First-principles data

We ran PET-OMat-S+D3(BJ) (machine-learned potential) on Hg substituting for Ga (site 1 of 4) in Ga4Se3S [P3m1] (1 in 16) and found that its substitution energy is 1.25 eV.
When S substituting for I (site 2 of 2) in beta-BiI [C2/m] (1 in 12) is calculated with r2SCAN+D3(BJ) (remark: doubtful), the substitution energy is 0.94 eV.